{"formula": "diamond cubic Si", "case": "Ga_Si-Sn_Si pair, charge 0, spin 1/2, about C3v symmetry, nucleus: Si with 3 Si at 2.34 to 2.35 Å and 1 Sn at 2.53 Å, 2.53 Å from the atom with the most spin, mean of 3 alike", "xc": "HSE06", "remark": "probably depends on the cell's size; the isotropic part lacks core polarization", "Fermi-contact hyperfine coupling a for silicon-29 [MHz]": 2.75, "anisotropic ²⁹Si hyperfine constant b (A∥ = a + 2b) [MHz]": -3.67}
{"formula": "bare α-Al2O3(0001)", "case": "Cl atom (bonded to Al of the surface) of reacted SiH3Cl (split into SiH3 (on O) and Cl (on Al)), coverage 0.73 per nm²", "xc": "PBEsol ΔSCF on r²SCAN+rVV10 geometries", "remark": "not checked against measurements; other products may be lower", "Cl 2p3/2 binding energy shift relative to Cl bonded to Si in gas-phase SiH₃Cl [eV]": -3.31}
{"formula": "clean m-HfO₂(1̄11) surface with an adsorbed Zn_2 cluster", "case": "lowest in energy among the heaped or upright isomers", "xc": "r²SCAN+rVV10", "r_min(Zn-Zn) within the cluster [angstrom]": 2.64, "shortest adsorbate–O(surface) distance [angstrom]": 2.11, "cluster charge by Bader (QTAIM) partitioning [e]": 0.14, "sum of the Hirshfeld spin moments of the cluster atoms [μ_B]": 0.0, "adhesion energy from a single-point free-cluster reference at the supported geometry (positive if bound) [eV]": 0.91}
{"formula": "reaction CH₂CHCHCH* + O* → CH₂CHCHC* + OH* on the Ru(101̄1) surface", "xc": "harmonic transition-state theory on r²SCAN+rVV10//rev-vdW-DF2", "remark": "the same calculation in rev-vdW-DF2 missed its lab check on barriers", "log10(k_f/s⁻¹) at 200 °C, per site at unit coverages": 1.0, "log10(k_f/s⁻¹) at 300 °C, per site at unit coverages": 3.2, "log10(k_f/s⁻¹) at 400 °C, per site at unit coverages": 4.7, "base-10 logarithm of the per-site reverse rate constant in s⁻¹ at 300 °C and unit coverages": 1.7}
{"formula": "lone W adatom on an Si-doped W(110) surface (1/4 of top-layer sites substituted)", "xc": "PBEsol", "remark": "not checked against measurements; the added element's arrangement is assumed", "lowest-barrier direction's hop activation energy [eV]": 1.381, "activation barrier for atomic exchange between the adatom and the surface layer [eV]": 0.586}
{"formula": "Heusler LiNi₂Sn", "case": "DFT-r2SCAN optimised crystal structure", "xc": "r²SCAN + SOC + Boltzmann transport with a constant relaxation time", "remark": "the same calculation in r2SCAN missed its lab check on Hall coefficients for a constant mean free path; the lattice has imaginary phonons at 295 K in one or more functionals", "ordinary Hall coefficient for ω_cτ ≪ 1 at 295 K (R_H < 0 for electrons) [×10⁻¹⁰ m³/C]": 0.299}
{"formula": "Mo(321) with adsorbed SiHSiH", "xc": "r²SCAN+rVV10//rev-vdW-DF2", "remark": "the same calculation in rev-vdW-DF2 missed its lab check", "formation energy ΔE_f with respect to gaseous SiH₄ and H₂ [eV]": -3.82}
{"formula": "glassy InGaZnO₄", "case": "In atom (bonded to 5 O; 3.67 Å from the defect) at an O vacancy holding one H (charge -1; as H on metal; the missing O was bonded to 2 Ga and 1 Zn; nearest metals Zn at 1.6 Å, Ga at 1.8 Å, Ga at 1.9 Å, Zn at 3.2 Å and In at 3.3 Å)", "xc": "r2SCAN", "remark": "such values missed their lab check, which had only other elements; a learned potential made the glass; it may ionize in a larger cell; metals trap two of the electrons, and in HSE06 such forms are almost never as stable as charge +1", "quadrupole coupling constant C_Q of ¹¹⁵In [MHz]": 195, "asymmetry parameter of the nuclear quadrupole interaction": 0.34}
{"formula": "the reaction CHC(O)O* → CO2* + CH* on Rh(211)", "xc": "rev-vdW-DF2", "breaking C–C bond length in the transition state [angstrom]": 1.78, "ν_imag of the transition state (magnitude, slab frozen) [cm-1]": 503, "net adsorbate charge at the transition state from Bader analysis [e]": -0.90, "ZPE difference between transition state and initial state [eV]": -0.08}
{"formula": "hydroxylated α-cristobalite SiO₂(101) with 4.9 single silanols per nm²", "case": "reaction O-Zr(NMe2)3* + H → O-Zr(NMe2)2* + HNMe2 (ligand's removal by a hydrogen atom; following O-H* + Zr(NMe2)4 → O-Zr(NMe2)3* + HNMe2; the grafted Zr is bonded to one O and one OH of the surface), in-plane supercell area 1.63 nm²", "xc": "r²SCAN+rVV10", "ΔZPE of the transition state relative to the separated reactants [eV]": 0.14}
{"formula": "anatase TiO₂", "sg": "I4₁/amd", "case": "Hᵢ-Hᵢ pair, net charge +2 e", "xc": "r2SCAN", "mean Bader charge on 2 O atoms at 1.6 Å from the defect centre [e]": -1.33, "mean Bader charge on 4 O atoms at 2.3 Å from the defect centre [e]": -1.18, "mean Bader charge on 4 Ti atoms at 2.5 Å from the defect centre [e]": 2.32, "mean Bader charge on 2 O atoms at 3.2 Å from the defect centre [e]": -1.18, "mean Bader charge on 2 Ti atoms at 3.8 Å from the defect centre [e]": 2.33, "mean Bader charge on 2 O atoms at 4.2 Å from the defect centre [e]": -1.15}
{"formula": "bond cleavage in Mo(NH)(PF₃)₂* yielding MoN(PF₃)₂* and H* on the Mo/N-terminated (001) facet of β-phase Mo₂N", "xc": "r²SCAN+rVV10//rev-vdW-DF2", "remark": "this method puts whole depositions too far uphill", "energy change of the surface reaction, each species adsorbed on its own [eV]": 0.33}
{"formula": "bare Ge(100), with buckled dimers (p(2×2))", "case": "PCl3 adsorbed, 1.28 nm² cell", "xc": "transition-state theory on r²SCAN+rVV10", "activation energy of non-dissociative desorption at 250 °C (Arrhenius) [eV]": 0.84, "log10(ν_des / s⁻¹) for desorption of the intact molecule at 250 °C": 16.7, "log10 k_des (k_des in s⁻¹) for desorption of the intact molecule at 150 °C": 6.7, "log10 k_des (k_des in s⁻¹) for desorption of the intact molecule at 250 °C": 8.6, "log10 k_des (k_des in s⁻¹) for desorption of the intact molecule at 350 °C": 9.9, "log10 k_des (k_des in s⁻¹) for desorption of the intact molecule at 450 °C": 10.8}
{"formula": "antipolar orthorhombic (Pbca) HfO2 with Y on 6.25% of the cation sites and compensating vacancies on 1.56% of the O sites, with the dopants filling adjacent cation planes in turn, normal to the polar phase's b axis", "case": "stress-free, Hf30Y2O63 cell", "xc": "r²SCAN+rVV10", "shortest axis of the pseudocubic unit cell [angstrom]": 5.009, "pseudocubic lattice parameter b_pc, with a_pc ≤ b_pc ≤ c_pc [angstrom]": 5.074, "largest pseudocubic lattice parameter [angstrom]": 5.235}
{"formula": "Ta₂O₅ with an amorphous structure", "case": "one H2 molecule, site of lowest insertion energy in one supercell, nearest atom of the unperturbed glass 2.59 Å from its center, tightest contact H–O 2.36 Å", "xc": "r²SCAN+rVV10", "remark": "not checked against measurements; a learned potential made the glass", "insertion energy (from the gas phase, negative when bound) [eV]": -0.10, "zero-point vibrational energy (ZPVE) correction to the solution energy [eV]": 0.09}
{"formula": "the reaction Al(N(CH3)2)2(Me-amd)* → Al(N(CH3)2)(Me-amd)* + N(CH3)2* on Al/Rh-terminated RhAl(110)", "case": "Me-amd: N,N'-dimethylacetamidinate", "xc": "harmonic transition-state theory on rev-vdW-DF2", "remark": "this method missed its lab check on barriers; the barrier may be far too high, as the path may not begin at the reactant's lowest pose", "lg(k_fwd/s⁻¹) at 200 °C": 5.4, "lg(k_fwd/s⁻¹) at 300 °C": 7.0, "lg(k_fwd/s⁻¹) at 400 °C": 8.0, "base-10 logarithm of the per-site reverse rate constant in s⁻¹ at 300 °C and unit coverages": 1.8, "log10 of the reactive uptake coefficient per gas-surface collision at T = 300 °C": 0.0}
{"formula": "gas-phase DEA reaction CoOCl₂ + e⁻ → CoCl₂ + O⁻", "xc": "r²SCAN-D4//ωB97X-D3(BJ)", "remark": "not checked against measurements", "0 K thermochemical limit for the reaction [eV]": 1.39}
{"formula": "solid Ti(C17H29)(C7H7) (C17H29 has SMILES CC(C)c1c[c-](C(C)C)c(C(C)C)c1C(C)C, C7H7 has SMILES C1=CC=C[CH-]C=C1)", "case": "molecular crystal, space group P21/c, Z = 4 in the primitive cell, hypothetical structure based on the Zr analogue", "xc": "r²SCAN+rVV10//rev-vdW-DF2", "remark": "the same calculation in rev-vdW-DF2 missed its lab check on differences between like compounds", "static energy of sublimation ΔE_sub, phonons and molecular vibrations excluded [kJ/mol]": 139.2, "latent heat of sublimation at 298 K, estimated by subtracting 2RT from the static energy [kJ/mol]": 134.2}
{"formula": "isolated system of one neutral chromium atom and one neutral antimony atom", "case": "lowest electronic state found, unrestricted calculation", "xc": "scalar-relativistic r²SCAN", "⟨S²⟩ at 0.7 Å": 0.78, "⟨S²⟩ at 0.8 Å": 0.76, "⟨S²⟩ at 0.9 Å": 0.86, "⟨S²⟩ at 1 Å": 1.13, "⟨S²⟩ at 1.1 Å": 1.16, "⟨S²⟩ at 1.2 Å": 8.77}
{"formula": "reaction Ti(N(CH3)2)3(Cp)* → Ti(N(CH3)2)2(Cp)* + N(CH3)2* on Si-terminated C54-TiSi2(111)", "xc": "harmonic transition-state theory on RPBE//rev-vdW-DF2", "remark": "the reactant is unbound in this method, so this means little", "lg(k_fwd/s⁻¹) at 200 °C": 6.1, "lg(k_fwd/s⁻¹) at 300 °C": 7.3, "lg(k_fwd/s⁻¹) at 400 °C": 8.1}
{"formula": "In₂O₃:Ti (Ia-3, [Ti] = 9.5×10²⁰ cm⁻³, 3.12% of In sites)", "case": "neutral dopants periodically arranged on sites of symmetry 2 with 6-fold oxygen coordination, undoped lattice constants from r2SCAN, SOC omitted", "xc": "LAK on r²SCAN geometries", "remark": "not checked against measurements; another form is close in energy, and other methods may prefer it", "band velocity at E_F normalised to the undoped value after correction for band folding by the dopant array": 0.96, "unfolded spectral weight at the Fermi level [%]": 96, "proportion of the band's wavefunction weight on Ti sites at E = E_F [%]": 1.2, "projection of the pristine host band onto the atom the dopant replaces, at the Fermi surface [%]": 1.7}
{"formula": "O-atom loss on electron ionization of gaseous SbOF₃ (products: SbF₃⁺ + O + 2 e⁻)", "xc": "r²SCAN-D4//ωB97X-D3(BJ)", "remark": "not checked against measurements", "0 K thermochemical limit for the reaction [eV]": 13.81}
{"formula": "a-HfO₂/a-Al₂O₃ stack", "case": "Hf atom (bonded to 5 O at 2.03 to 2.31 Å; 2.1 Å from the defect's centre; 2.8 Å into the amorphous HfO2 from the interface) at an O vacancy (charge -1; spin moment 1 μB; 1.7 Å into the amorphous HfO2 from the interface) in a stack", "xc": "PBEsol ΔSCF on HSE06 geometries", "remark": "atoms' shifts narrowly missed their lab check; one small model of the interface; the mean of any spin-split line; includes a wider rearrangement of the stack; the frozen core made Hf's shifts 21% too large in test molecules", "XPS binding-energy shift of Hf 4f from the same atom's defect-free value [eV]": -1.30}
{"formula": "B in place of one Mo atom 3.1 Å below the Si-terminated tetragonal MoSi2(112) surface", "case": "B relaxes off the site", "xc": "rev-vdW-DF2", "remark": "this method missed its lab check on pure metals; a host atom moved far off its site; metastable, as the impurity lies lower away from the site", "energy change on replacing one molybdenum atom with boron drawn from gaseous BH₃ less 3/2 H₂, the removed atom going to solid molybdenum [eV]": 2.56}